Simulation summary

With r²SCAN+rVV10, we obtain for the (100) surface of ZrNi2Cu (space group I4/mmm) (3.8 Å film) an electronic DOS in a window of about ±0.2 eV centered on the Fermi energy of 1.045 states/eV per atom.
With HSE06, we obtain for the (110) face of Sc3PdO (space group Cmcm, No. 63) (d_slab = 12.7 Å) an electronic DOS in a window of about ±0.2 eV centered on the Fermi energy of 0.546 states/eV per atom.
With r²SCAN+D3(BJ), we obtain for the (100) face of Zr4N3 (space group I4/mmm, No. 139) (d_slab = 4.5 Å) an electronic DOS in a window of about ±0.2 eV centered on the Fermi energy of 0.447 states/eV per atom.
With MS-PBEl, we obtain for CaZn2Al2 (space group I4/mmm, No. 139) an electronic DOS in a window of about ±0.2 eV centered on the Fermi energy of 0.337 states/eV per atom.